{"formula": "Co3FeNbZr", "sg": "#160", "xc": "r2SCAN meta-GGA", "remark": "doubtful: it includes the strain energy of another functional's geometry", "enthalpy of mixing ΔH_mix from the F-43m end members ZrNbCo4 and ZrNbFe4 [meV atom⁻¹]": -8.199}